Calculated properties

Task: estimate the r2SCAN+D4 result for orthorhombic KNaCa2F2Br4 (Amm2, No. 38).
Answer: direction-averaged optical dielectric constant 2.586 and long-wavelength index of refraction (isotropic average) 1.608